Simulation summary

HSE06-D3(BJ)//r2SCAN+rVV10 gives the etch step (*O)SiF3 + H2O(g) → *OH + SiF3(OH)(g) (H2O breaking the last Si-O back bond; once the site has reacted with 1 HF) on α-quartz SiO2(0001) at a coverage of 9.7 F nm⁻² (supercell cross-section 1.44 nm²) (remark: one edge is a state of the slab's back) a lowest unoccupied orbital energy ε_LUMO of the slab relative to E_vac (post-step, any volatile product removed) of -2.45 eV.